Computed values

Compound	Space group	Method	Magnetic moment [μ_B/atom]
Ga₈Au₂Co₃	Cmmm, orthorhombic	r2SCAN meta-GGA	0.00
TcCu₃Cl₈	C2, monoclinic	r2SCAN meta-GGA	0.00
coffinite (USiO₄)	-	r2SCAN+U	0.00
FeBi₂₅O₃₉	P1, triclinic	r2SCAN+U	0.08
Ru₂Mn₂Cu₃CaO₁₂	C2/m, monoclinic	r2SCAN+U	0.25
NpRb₃F₈	I4/mmm, tetragonal	r2SCAN meta-GGA	0.17
NaCuPu2O8	P-1	r2SCAN meta-GGA	0.00
Cu₄Pd₅Cr	P4/mmm, tetragonal	r2SCAN meta-GGA	0.00
VCdF₆	P1̄, triclinic	r2SCAN+U	0.12
Zn₂LiK₃F₉	P3̄m1, trigonal	r2SCAN meta-GGA	0.07
Ir₂CuO₆	P321, trigonal	r2SCAN+U	0.26
NpTlRbTe₃	P2₁/m, monoclinic	r2SCAN+rVV10	0.00
Nb₁₂Li₇O₂₄	P1̄, triclinic	r2SCAN meta-GGA	0.05
Al₈Fe₃	C2/c, monoclinic	r2SCAN meta-GGA	0.00
ScMnRh2	Fm-3m	r2SCAN meta-GGA	1.12
Na2NiAlO4	P2/m	r2SCAN+U	0.12